DFT results

formula & space group & case & method & result & measured \\
\hline
rhombohedral LiNbO3 & R3c & - & r2SCAN & optical dielectric constant calculated with r2SCAN 4.94 & electronic permittivity 4.5 (single crystal, at 1060 nm, square of refractive index at 1.06 um) \\
orthorhombic KGaH2 & Cmcm & - & r2SCAN & density 2.56 g/cc; formation energy ΔE_cp relative to the most competing phases -49 meV/atom; E_coh 2.40 eV per atom & - \\
Zr6OsSb2 & P-62m & - & r2SCAN & density 8.27 g/cc; formation energy ΔE_cp relative to the most competing phases -7 meV/atom; E_coh 5.91 eV per atom; density of states at the Fermi level 0.92 per eV per atom & - \\
rhombohedral Pb3SnTe4 & R-3m & - & derived from perturbation theory for the dielectric response (r²SCAN) & refractive index for light polarised along the slowest principal axis 5.27; average Born effective charge of Pb 6.11 e & - \\
monoclinic Al2PBr3 & P21/m & - & r²SCAN+rVV10 & atomic volume 29.4 Å³ per atom & - \\
orthorhombic SeOF2 & Pca21 & - & r²SCAN+rVV10 & density 3.53 g/cc; formation energy ΔE_cp relative to the most competing phases 18 meV/atom; E_coh 3.28 eV per atom & - \\
AcAu & Cmcm & - & r2SCAN & density 11.49 g/cc; formation energy ΔE_cp relative to the most competing phases -92 meV/atom; E_coh 4.37 eV per atom; density of states at the Fermi level 0.61 per eV per atom & - \\
trigonal LuBi(PO4)2 & P3221 & - & r2SCAN & computed smallest direct gap 4.90 eV & - \\
monoclinic WSiO4 & C2/m & temperature: 300 & Boltzmann equation in PET-MAD, on a structure that the potential relaxed and DFT didn't & average lattice thermal conductivity at 300 K from the Boltzmann transport equation with a machine-learned potential 45.45 W/mK; κ_ph at 300 K along the most thermally conductive direction, from the BTE using a machine learning potential (MLP) 53.31 W/mK; MLIP-BTE phonon thermal conductivity at 300 K, minimised over all directions 38.89 W/mK; anisotropy factor κ_lat(max)/κ_lat(min) at T = 300 K from the BTE with MLIP force constants 1.37; mean phonon thermal conductivity κ_ph at 300 K for isotopically pure material (Boltzmann transport, machine-learned force field) 46.20 W/mK; average phonon linewidth as a percentage of frequency at 300 K from a BTE calculation with a machine learning potential (MLP) 0.6 % & - \\
LiNbN2 & P63/mmc & - & r2SCAN & net spin moment 0.00 μ_B/atom & - \\
orthorhombic CaSn2 & Imma & - & r2SCAN & net spin moment 0.00 μ_B/atom & - \\
orthorhombic ScSeI & Pmmn & - & vdW-DF-cx & formation energy per atom -1.54 eV per atom & - \\
orthorhombic N2BrCl & Imma & - & r²SCAN+D4 & atomic volume 29.2 Å³ per atom & - \\
orthorhombic CsLiTlVO4 & Cmc21 & - & r²SCAN+rVV10 & density 5.41 g/cc; formation energy ΔE_cp relative to the most competing phases 29 meV/atom; E_coh 4.85 eV per atom & - \\
orthorhombic GaSeCl & Pnnm & - & HSE06 & computed smallest direct gap 3.73 eV & - \\
tetragonal PrRh2Si2 & I4/mmm & - & r2SCAN & bulk elastic modulus 144 GPa & - \\
tetragonal TaSiSb & P4/nmm & - & r2SCAN & formation energy per atom -0.31 eV per atom & - \\
orthorhombic LiInI & Cmcm & wavelength: 610, thickness: 10 & r²SCAN+rVV10, from the optical spectrum & free-carrier plasma energy 5.07 eV & - \\
LaAu2Si2 & I4/mmm & - & r2SCAN & density 9.96 g/cc; density of states at the Fermi level 0.26 per eV per atom & - \\
Ta3AsSe3 & P63/m & - & PBEsol & density 9.71 g/cc; density of states at the Fermi level 0.34 per eV per atom & - \\
Li5Nb5W3O24 & R3 & - & r²SCAN, of the electrons alone, at long wavelengths & refraction index 2.250; refractive index anisotropy (Δn) 0.049 & - \\
monoclinic TlLuSi2O7 & C2 & - & r2SCAN & formation energy per atom -2.73 eV per atom & - \\
orthorhombic Rb2PdAs2 & Cmcm & - & derived from perturbation theory for the dielectric response (r²SCAN) & refractive index for light polarised along the slowest principal axis 3.02; average Born effective charge of Pd -0.20 e & - \\
trigonal Li5Ga4 & P-3m1 & - & r2SCAN & net spin moment 0.00 μ_B/atom & - \\